{"compound": "the transition state in the aqueous cleavage of the Mo-N bond of MoO2(OH)-NHMoO2OH (a cluster model of the oxidised surface of a nitride of Mo) by acid hydrolysis with H3O⁺", "system": "3 further explicit waters, etchant at 1 mol/L, hydrolysis; at this point: Mo-N breaks", "method": "ωB97M-V/SMD//B3LYP-D4", "Mo-N Wiberg bond order (bond to the leaving group)": 0.08, "intrinsic atomic orbital charge on the central Mo [e]": 1.95, "intrinsic atomic orbital charge on the leaving N [e]": -0.91}